Bi2SCl4 (I4/mcm) was studied in r2SCAN+D4, where its formation energy equals -0.9 eV per atom.

Experiment gives Ta2O5 (phase not stated) a density of 7.93 g/cm³ (298 K). Experiment gives Ta2O5 (rhombic) a cohesive energy of 7.1745 eV per atom (0 K). λ-Ta2O5 was studied in r2SCAN, where its density equals 8.50 g/cm³, its energy above competing phases equals 21 meV/atom and its cohesive energy equals 7.33 eV/atom.